Computed values

## alpha-aluminum oxide [R3̄c, #167], Sb(Al)
HSE06 results
remark: a charge may not be stable; the host's gap may be too narrow
transition level ε(0/-1) measured from the VBM: 6.81 eV
transition level ε(0/-1) measured down from the CBM: 1.30 eV
transition level ε(-1/-2) measured from the VBM: 6.90 eV
transition level ε(-1/-2) measured down from the CBM: 1.21 eV

## Pt(100) substrate with a pseudomorphic Rh coating
r2SCAN+rVV10 results
pseudomorphic strain of the layer relative to its own face-centred cubic (100) plane (positive when stretched): 3.6 %

## an isolated pair of neutral C and Sc atoms, lowest electronic state found, classical scattering by the repulsive part of the potential, by centre-of-mass energy
scalar-relativistic LDA results
remark: not checked against measurements
σMT(E = 100 eV): 1.89 Å²
σMT(E = 300 eV): 1.09 Å²
σMT(E = 1000 eV): 0.465 Å²
σMT(E = 3000 eV): 0.183 Å²

## B-doped wurtzite AlN with B on 20.8% of cation sites, zero pressure, one Al₃₈B₁₀N₄₈ SQS, single-domain state
r2SCAN results
remark: the same calculation in r2SCAN+rVV10 missed its lab check
d33: 2.8 pm/V
d31: -1.1 pm/V
d15: -0.7 pm/V
d33,f (clamped film, along c): 2.12 pm/V